Simulation summary

r2SCAN+rVV10 predicts that α-cristobalite SiO2(101), reconstructed and bearing NH2, with 4.9 NH2 nm⁻² replaced by F (simulation cell with a 1.63 nm² cross-section parallel to the surface) (remark: a rebuilt layer, which a real surface needn't reach; the surface is metastable, as it has a lower form) has a mean net atomic charge (Bader) of added F with 1 Si neighbours of -0.86 e and a ⟨d(F–Si)⟩ for added F bonded to 1 Si of 1.567 Å. r2SCAN+rVV10 gives Br-adsorbed GaAs(110) (θ = 1.5 Br/nm², initially adsorbate-free surface) (simulation cell with a 1.35 nm² cross-section parallel to the surface) a mean net atomic charge (Bader) of added Br with 1 As neighbours of -0.37 e and a ⟨d(Br–As)⟩ for added Br bonded to 1 As of 2.363 Å. r2SCAN+rVV10 predicts that S-adsorbed TiN(100) (θ = 2.8 S/nm², initially adsorbate-free surface) (simulation cell with a 0.71 nm² cross-section parallel to the surface) (remark: a rebuilt layer, which a real surface needn't reach) has a mean net atomic charge (Bader) of added S with 1 Ti neighbours of -0.79 e and a ⟨d(S–Ti)⟩ for added S bonded to 1 Ti of 2.109 Å. r2SCAN+rVV10 predicts that N-adsorbed RuAl(110) (θ = 8.0 N/nm², initially adsorbate-free surface) (simulation cell with a 1.00 nm² cross-section parallel to the surface) (remark: a rebuilt layer, which a real surface needn't reach; r2SCAN+rVV10's magnetism here may be an artefact) has a mean net atomic charge (Bader) of added N with 3 Al neighbours of -2.41 e and a ⟨d(N–Al)⟩ for added N bonded to 3 Al of 1.805 Å. r2SCAN+rVV10 gives 4H-SiC(000-1), with one H on each top C atom, after replacing 1.0 H per nm² by I (0.98 nm² cell) (remark: on the hexagonally stacked one of this polytype's two terraces) a mean net atomic charge (Bader) of added I with 1 C neighbours of -0.05 e and a ⟨d(I–C)⟩ for added I bonded to 1 C of 2.192 Å. r2SCAN+rVV10 gives N-covered W(110) at a coverage of 3.5 N atoms/nm², starting from the clean surface (simulation cell with a 0.85 nm² cross-section parallel to the surface) a mean net atomic charge (Bader) of added N with 3 W neighbours of -1.36 e and a ⟨d(N–W)⟩ for added N bonded to 3 W of 2.060 Å. r2SCAN+rVV10 predicts that initially bare rutile TiO2(110), after adsorbing 5.2 HBr per nm² (1.15 nm² cell) (remark: a rebuilt layer, which a real surface needn't reach; sensitive to the slab's thickness) has a mean net atomic charge (Bader) of added Br with 1 Ti neighbours of -0.54 e and a ⟨d(Br–Ti)⟩ for added Br bonded to 1 Ti of 2.580 Å. r2SCAN+rVV10 predicts that pristine rutile SnO2(110) after adsorption of 4.7 HBr/nm² (simulation cell with a 1.29 nm² cross-section parallel to the surface) (remark: sensitive to the slab's thickness) has a mean net atomic charge (Bader) of added H with 1 O neighbours of 0.61 e and a ⟨d(H–O)⟩ for added H bonded to 1 O of 0.986 Å. r2SCAN+rVV10 predicts that HBr-treated bixbyite Y2O3(111) (bare before treatment, 1.5 HBr/nm² adsorbed) (simulation cell with a 1.94 nm² cross-section parallel to the surface) has a mean net atomic charge (Bader) of added Br with 3 Y neighbours of -0.80 e and a ⟨d(Br–Y)⟩ for added Br bonded to 3 Y of 3.083 Å. r2SCAN+rVV10 predicts that fluorinated MgO(111), 13.1/nm² bridging F, 8.7/nm² adsorbed HF (simulation cell with a 0.92 nm² cross-section parallel to the surface) (remark: a rebuilt layer, which a real surface needn't reach) has a mean net atomic charge (Bader) of added H with 1 O neighbours of 0.60 e and a ⟨d(H–O)⟩ for added H bonded to 1 O of 0.967 Å.